At the mTASK level, Fe2CoPtNi2 in P4mm, No. 99 shows a density of states within about 0.2 eV of the Fermi energy of 0.711 states/eV per atom, a degree of spin polarisation around EF of -63.41 % and a maximum local spin moment of 3.196 μB. At the SCAN+rVV10 level, Hf2TiSSe5 in Cm (at 1.5 GPa) shows a calculated direct band gap of 0.237 eV.